Calculated properties

* Ni4Cu (I4/m): DFT-PBEsol density of states within about 0.2 eV of the Fermi energy 1.419 states/eV per atom, spin polarization near EF -72.60 %, maximum local spin moment 0.548 μ_B
* Ti5V2C3 (R-3m), B_C center (site 1 of 2), 1 in 12: DFT-r2SCAN (remark: doubtful: the cells may differ in a second way, such as a distortion that only some of them made, so their differences needn't come from the stated change) energy of substitution 1.41 eV
* hexagonal yttrium disilicide, Bi_Si center, 1 in 16: OFR2 density of states within about 0.4 eV of the Fermi energy 0.497 states/eV per atom
* Ca3Ga2Ge2 (010) surface (Immm), 8.9 Å film: DFT-HSE06 calculated energy gap 0.00 eV